BaHfSi2O7 [C2, no. 5] / r2SCAN shifted to the HSE06 gap / photon energy hν at the 1 per micron onset of direct absorption 6.79 eV / calculated excess of the optical onset over the energy gap 0.11 eV / photon energy hν at the 10 per micron onset of direct absorption 7.04 eV / α_dir(589 nm) 0.00 per μm / theoretical maximum power conversion efficiency of a 0.5 μm thick solar cell from direct absorption 0.0 %
Ca5Al2Si3O14 [C2/c, no. 15] / r2SCAN shifted to the HSE06 gap / photon energy hν at the 1 per micron onset of direct absorption 7.16 eV / calculated excess of the optical onset over the energy gap 0.57 eV / photon energy hν at the 10 per micron onset of direct absorption 7.91 eV / α_dir(589 nm) 0.00 per μm / theoretical maximum power conversion efficiency of a 0.5 μm thick solar cell from direct absorption 0.0 %
AsPO5 [P2_12_12_1, no. 19] / r2SCAN shifted to the HSE06 gap / photon energy hν at the 1 per micron onset of direct absorption 5.33 eV / calculated excess of the optical onset over the energy gap 0.79 eV / photon energy hν at the 10 per micron onset of direct absorption 6.18 eV / α_dir(589 nm) 0.00 per μm / theoretical maximum power conversion efficiency of a 0.5 μm thick solar cell from direct absorption 0.0 %
pyroxene CaZnGe2O6 / r2SCAN shifted to the HSE06 gap / photon energy hν at the 1 per micron onset of direct absorption 5.02 eV / calculated excess of the optical onset over the energy gap 0.51 eV / photon energy hν at the 10 per micron onset of direct absorption 5.86 eV / α_dir(589 nm) 0.00 per μm / theoretical maximum power conversion efficiency of a 0.5 μm thick solar cell from direct absorption 0.0 %